First-principles data

NaLiSe (Pnma), electron carriers; r²SCAN + SOC; Seebeck coefficient S at T = 600 K and doping concentration 1e+18 cm⁻³: -412 uV/K; Seebeck coefficient S at T = 600 K and doping concentration 1e+19 cm⁻³: -221 uV/K; Seebeck coefficient S at T = 600 K and doping concentration 1e+20 cm⁻³: -75 uV/K
Al4TiO8 (C2/m), electron carriers; r²SCAN + SOC; Seebeck coefficient S at T = 600 K and doping concentration 1e+18 cm⁻³: -738 uV/K; Seebeck coefficient S at T = 600 K and doping concentration 1e+19 cm⁻³: -539 uV/K; Seebeck coefficient S at T = 600 K and doping concentration 1e+20 cm⁻³: -340 uV/K; Seebeck coefficient S at T = 600 K and doping concentration 1e+21 cm⁻³: -132 uV/K
SmCuO2 (R-3m), electron carriers; DFT-HSE06; Seebeck coefficient S at T = 600 K and doping concentration 1e+18 cm⁻³: -635 uV/K; Seebeck coefficient S at T = 600 K and doping concentration 1e+19 cm⁻³: -437 uV/K; Seebeck coefficient S at T = 600 K and doping concentration 1e+20 cm⁻³: -244 uV/K; Seebeck coefficient S at T = 600 K and doping concentration 1e+21 cm⁻³: -88 uV/K
Ag2MgGeS4 (I-4), hole-type charge carriers; r²SCAN + SOC; Seebeck coefficient S at T = 600 K and doping concentration 1e+18 cm⁻³: 792 uV/K; Seebeck coefficient S at T = 600 K and doping concentration 1e+19 cm⁻³: 593 uV/K; Seebeck coefficient S at T = 600 K and doping concentration 1e+20 cm⁻³: 395 uV/K; Seebeck coefficient S at T = 600 K and doping concentration 1e+21 cm⁻³: 197 uV/K
layered perovskite NaLaTiO4, electron carriers; r²SCAN + SOC; Seebeck coefficient S at T = 600 K and doping concentration 1e+18 cm⁻³: -627 uV/K; Seebeck coefficient S at T = 600 K and doping concentration 1e+19 cm⁻³: -429 uV/K; Seebeck coefficient S at T = 600 K and doping concentration 1e+20 cm⁻³: -231 uV/K; Seebeck coefficient S at T = 600 K and doping concentration 1e+21 cm⁻³: -56 uV/K
RuAsP (Pmn21), electron carriers; r²SCAN + SOC (remark: The undoped crystal's own electrons and holes change the coefficient by 10 μV/K or more up to 10¹⁸ per cm³ at 600 K and up to 10¹⁹ at 900 K, and the second set's often at heavier doping and lower temperature too. Those values, of which some even have their sign reversed, hang on the gap, and on giving electrons and holes the same relaxation time. r2SCAN usually makes a gap too narrow. HSE06 gives these bands a gap of 0.98 eV); Seebeck coefficient S at T = 600 K and doping concentration 1e+18 cm⁻³: -420 uV/K; Seebeck coefficient S at T = 600 K and doping concentration 1e+19 cm⁻³: -427 uV/K; Seebeck coefficient S at T = 600 K and doping concentration 1e+20 cm⁻³: -238 uV/K; Seebeck coefficient S at T = 600 K and doping concentration 1e+21 cm⁻³: -91 uV/K
Cs4Sb2O5 (Cm), electrons; HSE06 + SOC; Seebeck coefficient S at T = 600 K and doping concentration 1e+18 cm⁻³: -709 uV/K; Seebeck coefficient S at T = 600 K and doping concentration 1e+19 cm⁻³: -511 uV/K; Seebeck coefficient S at T = 600 K and doping concentration 1e+20 cm⁻³: -317 uV/K; Seebeck coefficient S at T = 600 K and doping concentration 1e+21 cm⁻³: -142 uV/K
Cd4TeSe3 (Pmm2), hole-type charge carriers; r²SCAN + SOC (remark: The undoped crystal's own electrons and holes change the coefficient by 10 μV/K or more up to 10¹⁸ per cm³ at 900 K, and the second set's often at heavier doping and lower temperature too. Those values hang on the gap, and on giving electrons and holes the same relaxation time. r2SCAN usually makes a gap too narrow. HSE06 gives these bands a gap of 1.16 eV); Seebeck coefficient S at T = 600 K and doping concentration 1e+18 cm⁻³: 573 uV/K; Seebeck coefficient S at T = 600 K and doping concentration 1e+19 cm⁻³: 377 uV/K; Seebeck coefficient S at T = 600 K and doping concentration 1e+20 cm⁻³: 195 uV/K; Seebeck coefficient S at T = 600 K and doping concentration 1e+21 cm⁻³: 61 uV/K